Computed values

1. SnSb2 [P4/mmm]: r2SCAN+rVV10, from the Fermi surface ⟨ω_p⟩ 9.77 eV
2. Mn2BeB7 [Pm]: DFT-r2SCAN density 4.38 g cm⁻³, atomization energy per atom 5.55 eV/atom, density of states at the Fermi energy 0.051 per eV per atom